## orthorhombic Pb3RaSe4 in Cmmm
r2SCAN+rVV10 results
electron effective mass along the c axis: 0.13 m0
electron effective mass along the a axis: 0.14 m0
electron mass parallel to the b-axis: 0.69 m0

## tetragonal BrLaO5Te2 in I4/mmm
r2SCAN+rVV10 results
effective mass of conduction electrons within the a–b plane: 0.46 m0
electron effective mass along the c axis: 1.9 m0

## trigonal ordered Rb1.5Na0.5CoCl4 in P-3m1
r2SCAN+U+rVV10 results
effective mass of conduction electrons within the a–b plane: 38 m0
electron effective mass along the c axis: 14 m0

## monoclinic F13Rb5Zr2 in C2/m
r²SCAN results
conduction-band effective mass at 6° from the normal to the (001) plane: 3.7 m0
electron effective mass along a direction 6° from [100]: 6.1 m0
electron mass parallel to the b-axis: 6.6 m0

## orthorhombic Bi2Fe2O9PbTi in Cmm2
r2SCAN+U results
electron effective mass along the a axis: 0.73 m0
electron effective mass along the c axis: 0.93 m0
electron mass parallel to the b-axis: 1.1 m0

## monoclinic C13H13CuN3O3 in P21
r2SCAN+rVV10 results
electron effective mass along the a axis: 1.8 m0
electron mass parallel to the b-axis: 5.2 m0

## monoclinic O3RbRuSr in C2/m
r²SCAN results
electron mass parallel to the b-axis: 0.41 m0
electron effective mass along the c axis: 9.3 m0

## CaMgSc4O8 in R3m
r²SCAN results
effective mass of conduction electrons within the a–b plane: 1.0 m0
electron effective mass along the c axis: 1.1 m0